- cubic Ge(110)/tetragonal CuAlSe2(110) stack: r2SCAN+rVV10 work of separation (WoS) 1.52 J/m², shortest nearest-neighbor distance across the interface 2.30 Å, interface dipole Δ 0.0811 eV
- hexagonal Re(0001)/tetragonal GeO2(100) stack, fit 3: r2SCAN+rVV10 (remark: this method failed a lab check: work of separation) work of separation (WoS) 1.93 J/m²
- rhombohedral Bi2Te2Se(0001)/rhombohedral GeSb2Te4(0001) stack: r2SCAN+rVV10 work of separation (WoS) 0.321 J/m², shortest nearest-neighbor distance across the interface 3.89 Å, interface dipole Δ 0.0114 eV
- orthorhombic PbBi2S4(001)/PbFCl-type NdOCl(001) stack: r2SCAN+rVV10 work of separation (WoS) 0.433 J/m², shortest nearest-neighbor distance across the interface 3.11 Å, interface dipole Δ -0.170 eV